First-principles data

Compound  Case  Functional  Remark  Result
the reaction SiH2SiH2* → 2 SiH2* on Si-terminated IrSi(011) (axes b < a < c)  -  optB88-vdW//rev-vdW-DF2  the same calculation in rev-vdW-DF2 missed its lab check; an adsorbate has partly split; a pose with a barely broken bond is lower  forward activation barrier from the adsorbed reactant 0.54 eV
BCl₃ on amorphous HfO₂ with fluorine at 6.7 per nm²  adsorbed as the whole molecule, 0.84 per square nanometre  RPBE-D3//r²SCAN+rVV10  not checked against measurements; one small patch, and a learned potential made the glass; the surface is metastable, as it has a lower form  E_slab+ads − E_slab − E_ads,free -0.97 eV
the reaction Rh(acac)2* + O* → Rh(CH3C(O)CHC(CH2)O)(acac)* + OH* on Rh(111)  acac: acetylacetonate  r²SCAN+rVV10//rev-vdW-DF2  the same calculation in rev-vdW-DF2 missed its lab check; the slab's lower magnetic state isn't used  activation energy relative to the separately adsorbed reactants 1.01 eV
Pca21-phase Hf₀.₅Zr₀.₅O₂ doped with 6.25% Y and 6.25% Gd (cation-site basis) and containing 3.12% compensating O vacancies (O-site basis)  at zero stress, single quasirandom Hf₁₄Zr₁₄Y₂Gd₂O₆₂ supercell without domain walls, tensor axes: 1 long axis, 3 along P (P = 0 in fluorite)  HSE06  not checked against measurements  d33 -0.5 pm/V; d31 0.2 pm/V; d32 -2.7 pm/V; d15 1.8 pm/V; d24 8.4 pm/V; substrate-clamped piezoelectric response d33,f along c -1.35 pm/V